Simulation summary

[r²SCAN] CuSe (space group P42/mmc): lowest optical phonon at the zone centre (negative if imaginary) = 110.4 cm⁻¹
[GGA-PBE] ordered K₀.₅Li₀.₅AuS (space group Amm2, No. 38), -0.8% biaxial strain in the (001) plane: lowest optical phonon at the zone centre (negative if imaginary) = -170.2 cm⁻¹